Computed values

Zn2Cd4SeTe5 [Pmm2, orthorhombic], under biaxial strain of +2.4% in the (010) plane, other dimensions fixed by LDA → harmonic average of the effective mass of holes over crystal directions 0.087 m0
KBa4Sb3O [I4/mcm], -1.5% biaxial strain in the (010) plane by GGA-PBE → calculated Eg (direct) 1.058 eV
Pd5PtGeSi2 [Amm2, orthorhombic] by GGA-PBE → formation enthalpy -0.6 eV/atom
NbAs2 [C2/m, monoclinic], initialized in the C2 phase by BLYP → ΔE (vs. C2/m phase) 0.00 meV per atom